[detailed balance with unit sticking on r2SCAN+rVV10//rev-vdW-DF2] CuO on Cu(111) (remark: the same calculation in rev-vdW-DF2 missed its lab check on binding energies): common logarithm of the desorption rate coefficient k_des in s⁻¹ at 200 °C = -31.1, common logarithm of the desorption rate coefficient k_des in s⁻¹ at 300 °C = -22.8, common logarithm of the desorption rate coefficient k_des in s⁻¹ at 400 °C = -17.0
[detailed balance with unit sticking on r2SCAN+rVV10//rev-vdW-DF2] SiCl3CH3 adsorbed on Ni-terminated δ-Ni2Si(100) (axes b < a < c) (remark: the same calculation in rev-vdW-DF2 missed its lab check on binding energies): common logarithm of the desorption rate coefficient k_des in s⁻¹ at 200 °C = 4.0, common logarithm of the desorption rate coefficient k_des in s⁻¹ at 300 °C = 6.1, common logarithm of the desorption rate coefficient k_des in s⁻¹ at 400 °C = 7.6
[detailed balance with unit sticking on r2SCAN+rVV10//rev-vdW-DF2] AlF on Mo(321) (remark: the same calculation in rev-vdW-DF2 missed its lab check on binding energies): common logarithm of the desorption rate coefficient k_des in s⁻¹ at 200 °C = -21.9, common logarithm of the desorption rate coefficient k_des in s⁻¹ at 300 °C = -15.4, common logarithm of the desorption rate coefficient k_des in s⁻¹ at 400 °C = -10.9
[detailed balance with unit sticking on r2SCAN+rVV10//rev-vdW-DF2] SiCl2I2* on Si-terminated TiSi(210) (cell axes b < c < a) (remark: the same calculation in rev-vdW-DF2 missed its lab check on binding energies; an adsorbate has partly split; some starts fell apart, so it may be short-lived): common logarithm of the desorption rate coefficient k_des in s⁻¹ at 200 °C = -2.9, common logarithm of the desorption rate coefficient k_des in s⁻¹ at 300 °C = 0.5, common logarithm of the desorption rate coefficient k_des in s⁻¹ at 400 °C = 2.9
[detailed balance with unit sticking on r2SCAN+rVV10//rev-vdW-DF2] MoI4 adsorbed on Si-terminated Mo5Si3(110) (remark: the same calculation in rev-vdW-DF2 missed its lab check on binding energies; some starts fell apart, so it may be short-lived): common logarithm of the desorption rate coefficient k_des in s⁻¹ at 200 °C = -17.7, common logarithm of the desorption rate coefficient k_des in s⁻¹ at 300 °C = -11.4, common logarithm of the desorption rate coefficient k_des in s⁻¹ at 400 °C = -7.0
[detailed balance with unit sticking on optB88-vdW//rev-vdW-DF2] Al(CH3)2Cl adspecies on the Al termination of Al3Ta(110) (remark: the same calculation in rev-vdW-DF2 missed its lab check on binding energies): common logarithm of the desorption rate coefficient k_des in s⁻¹ at 200 °C = 3.0, common logarithm of the desorption rate coefficient k_des in s⁻¹ at 300 °C = 5.5, common logarithm of the desorption rate coefficient k_des in s⁻¹ at 400 °C = 7.3
[detailed balance with unit sticking on RPBE//rev-vdW-DF2] MoOBr3 adsorbed on Si-terminated Mo3Si(110) (remark: the same calculation in rev-vdW-DF2 missed its lab check on binding energies; some starts fell apart, so it may be short-lived): common logarithm of the desorption rate coefficient k_des in s⁻¹ at 200 °C = 4.6, common logarithm of the desorption rate coefficient k_des in s⁻¹ at 300 °C = 7.2, common logarithm of the desorption rate coefficient k_des in s⁻¹ at 400 °C = 9.0
[detailed balance with unit sticking on r2SCAN+rVV10//rev-vdW-DF2] WO2I on W(110) (remark: the same calculation in rev-vdW-DF2 missed its lab check on binding energies; some starts fell apart, so it may be short-lived): common logarithm of the desorption rate coefficient k_des in s⁻¹ at 200 °C = -43.1, common logarithm of the desorption rate coefficient k_des in s⁻¹ at 300 °C = -32.3, common logarithm of the desorption rate coefficient k_des in s⁻¹ at 400 °C = -24.8